According to LAK on r²SCAN geometries, the 96 O atoms in amorphous InGaZnO4 of low density (5.24 g/cm³) (defect-free, quenched sample 5) (remark: such values missed their lab check; a learned potential made the glass) has an overall mean magnitude of the ¹⁷O NMR quadrupolar coupling C_Q of 3.75 MHz, a mean absolute ¹⁷O quadrupolar coupling constant C_Q over the 62 sites coordinated by 3 metal atoms of 4.44 MHz and a mean absolute ¹⁷O quadrupolar coupling constant C_Q over the 33 sites coordinated by 4 metal atoms of 2.42 MHz.